Task: estimate the PBE+U result for LuFe2O4 (R-3m).
Answer: sound velocity, longitudinal 5.61 km s⁻¹, S-wave velocity V_S 2.78 km s⁻¹ and T_D 397 K